We ran ωB97X-D3(BJ) on the gas-phase protolysis RuF5 + HBr → RuBrF4 + HF and found that its new Ru–Br bond length in the first product is 2.29 angstrom, its MBO of the newly formed Ru–Br bond in product 1 is 1.26, its Hirshfeld charge of Ru in the first product is 0.87 e, its r_H–F (new bond in product 2) is 0.93 angstrom and its H-F Mayer BO (bond formed, product 2) is 0.97.